Crystal	Space group	System	Theory	Remark	Energy of formation [eV]
ordered Hf0.5Zr0.5O2	P-4m2	neutral Zr_Hf defect, 24-atom cell, from the pure elements	DFT-PBEsol	doubtful: it includes the strain energy of another functional's geometry	0.19
Nb5Se4	I4/m	neutral V_Nb defect (7-fold site), 27-atom cell, Se-rich	MACE-MPA-0 (machine-learned potential)	-	-0.32
In5GaAs6	Amm2	neutral V_In defect (next to 6 As), 24-atom cell, from the pure elements	SevenNet-l3i5 (machine-learned potential)	doubtful	0.79
BiSbTe3	C2/m	neutral Te_Sb defect, 30-atom cell, from the pure elements	PBE+D3(BJ)	-	0.81